First-principles data

Task: estimate the r²SCAN result for rhombohedral ytterbium silver oxide YbAgO₂ [R3̄m].
Answer: size of the spin moment per ytterbium atom with spin-orbit interaction included 0.83 μB

Q: What does r2SCAN+U give for monoclinic Rb₃PuO₄(OH)₂·3H₂O [C2/c]?
A: The size of the spin moment per plutonium atom with spin-orbit interaction included is 0.92 μB and the spin contribution to the total magnetic moment with SOC is 0.97 μB per formula unit.

Q: What does r²SCAN give for monoclinic lithium gadolinium osmium oxide LiGd₂OsO₆ [P2₁/c]?
A: The size of the spin moment per gadolinium atom with spin-orbit interaction included is 6.82 μB and the size of the spin moment per osmium atom with spin-orbit interaction included is 1.29 μB.

Q: What does r²SCAN give for tetragonal Ni-Rh-Pt compound Ni₄RhPt [P4/mmm]?
A: The size of the spin moment per nickel atom with spin-orbit interaction included is 0.88 μB, the size of the spin moment per rhodium atom with spin-orbit interaction included is 0.87 μB, the size of the spin moment per platinum atom with spin-orbit interaction included is 0.27 μB and the spin contribution to the total magnetic moment with SOC is 4.34 μB per formula unit.

Q: What does r²SCAN give for Zr6FeSb2 [P-62m]?
A: The size of the spin moment per iron atom with spin-orbit interaction included is 2.03 μB.

Task: estimate the r²SCAN result for Ti2MnIr2AuGa2 [Pmm2].
Answer: size of the spin moment per manganese atom with spin-orbit interaction included 3.15 μB

Q: What does r2SCAN+U give for rhombohedral radium lanthanum tungsten oxide Ra₂LaWO₆ [R3̄m]?
A: The size of the spin moment per tungsten atom with spin-orbit interaction included is 0.41 μB.

Q: What does r²SCAN give for orthorhombic AmZnLaRaO₅ [Fmmm]?
A: The size of the spin moment per americium atom with spin-orbit interaction included is 5.19 μB and the spin contribution to the total magnetic moment with SOC is 5.83 μB per formula unit.